β-Si3N4, As_N, charge -3, spin 1/2, on the N site with 3 Si at a mean 1.74 Å, about C1 symmetry, nucleus: N with 3 Si at 1.70 to 1.82 Å, 4.11 Å from the atom with the most spin / DD-PBE0 on HSE06 geometries (remark: this charge is never the stable one) / ¹⁴N isotropic hyperfine coupling constant 17.9 MHz / ¹⁴N dipolar HFCC A_dip (A∥ = A_iso + 2A_dip) 2.25 MHz / e²Qq/h (¹⁴N) -2.25 MHz / Voronoi spin population of the atom 0.051 electrons